Calculated properties

## Ba2LuBiO6 (Fm-3m), neutral O vacancy, 30-atom cell, from the pure elements
DFT-PBEsol results
E_f: 2.40 eV

## trigonal TiHf4S4Se6 (P3m1), neutral Se_i, 45-atom supercell, referenced to the pure elements
DFT (LDA) results
remark: doubtful: it includes the strain energy of another functional's geometry
E_f: 1.30 eV

## tetragonal Sr5SSe4 (I4/mmm), neutral V_Sr (next to 4 S and 2 Se), 30-atom supercell, referenced to the pure elements
DFT-PBEsol results
E_f: 7.18 eV

## rhombohedral Ti2NAs (R3m), neutral V_Ti (site 1 of 2), 28-atom supercell, referenced to the pure elements
DFT-PBEsol results
E_f: 3.91 eV

## tetragonal Bi2SnLa (P4/mmm), neutral Bi_Sn, 32-atom supercell, referenced to the pure elements
DFT-PBEsol results
E_f: -0.05 eV

## monoclinic Nb3Ta3AsP5 (Cm), neutral V_P (next to 2 Nb and 4 Ta), 36-atom supercell, referenced to the pure elements
MS-B86bl results
remark: doubtful: it includes the strain energy of another functional's geometry
E_f: 4.25 eV

## monoclinic NbAlLu2O7 (Cm), neutral V_O (site 4 of 5), 33-atom supercell, referenced to the pure elements
DFT (r2SCAN) results
E_f: 6.29 eV

## Mg2ZnO3 (P-3m1), neutral O vacancy (next to 6 Mg), 24-atom cell, from the pure elements
DFT (r2SCAN) results
E_f: 7.46 eV